Computed values

[DFT-PBEsol] tetragonal Sc₆Co₃RuNi₂ (I4mm, #107): net spin moment = 0.1 μ_B/atom
[DFT-PBEsol] FeCuC5N6O (I4mm), -1.2% biaxial strain in the (001) plane: net spin moment = 0.1 μ_B/atom
[DFT-HSE06] Cu2FeCl4 (I-42m): net spin moment = 0.0 μ_B/atom
[r²SCAN+SOC] tetragonal Co₂NiAl (P4/mmm, #123), at 6 GPa: net spin moment = 0.8 μ_B/atom
[r²SCAN+SOC] EuCu2Sn2 (C2/m): net spin moment = 1.4 μ_B/atom
[DFT-r2SCAN] cubic Mn₂FeAl (F4̄3m, #216): net spin moment = 2.3 μ_B/atom
[DFT-HSE06] rhombohedral FrOsF₆ (R3̄, #148): net spin moment = 0.4 μ_B/atom
[LAK] cubic Ti₃Cu (Fm3̄m, #225) (remark: doubtful: the cells may be in different spin or electronic states, so their differences needn't come from the stated change): net spin moment = 1.3 μ_B/atom
[DFT (LDA)] L12 Fe₃Pt (Pm3̄m, #221), +1.2% biaxial strain in the (110) plane: net spin moment = 2.0 μ_B/atom; vs experiment: unstrained Fe3Pt (Cu3Au type, Pm-3m): saturation moment per atom 2.24 μB (0 K, ordered state)
[DFT-r2SCAN] cubic Sc₃FeO (Pm3̄m, #221), -1.5% biaxial strain in the (111) plane, other dimensions held: net spin moment = 0.2 μ_B/atom
[r²SCAN+rVV10] ilmenite-type sodium manganese trichloride, -1.5% biaxial strain in the (11-20) plane: net spin moment = 1.0 μ_B/atom
[r²SCAN+D3(BJ)] Rb2VF4 (I4/mmm), -0.5% biaxial strain in the (001) plane: net spin moment = 0.0 μ_B/atom